Calculated properties

Crystal	Space group	System	Method	Remark	Result	measured
NiAs-type titanium(II) telluride	-	-	r2SCAN meta-GGA	without LO-TO splitting	top optical phonon 243 cm⁻¹	-
WRhCoCu	F-43m	-	GGA-PBEsol	-	density of states within about 0.2 eV of the Fermi level 0.899 states/eV per atom; mean Fermi velocity 2.092 10⁵ m/s; spin polarisation near the Fermi level 19.00 %; largest spin moment on one atom 0.439 μB	-
cubic zirconium(IV) oxide	Fm-3m	-	GW (G0W0 from PBE)	-	calculated band gap 4.81 eV	band gap 5.8 eV (cubic fluorite, indirect)
Mn4Co5	I4/mmm	-	GAM	-	density of states within about 0.2 eV of the Fermi level 0.656 states/eV per atom; spin polarisation near the Fermi level -56.55 %; largest spin moment on one atom 3.553 μB	-
Cs4Se2TeS3	Cc	P1 order with 62% unlike pairs	LC-ωPBE	doubtful: it includes the strain energy of another functional's geometry	energy relative to the P1 order with 75% unlike pairs 0.049 meV/atom	-
Sr2Se3	P-1	-	PET-MAD-S 1.6 (machine-learned potential)	-	energy of formation -1.79 eV per atom	-
MgPb3Se2Te2	R3m	-3% (10-10) biaxial strain	GGA-PBEsol	-	calculated band gap 0.30 eV	-
ZnSnSeTe	Amm2	-	rVV10	without LO-TO splitting	top optical phonon 169 cm⁻¹	-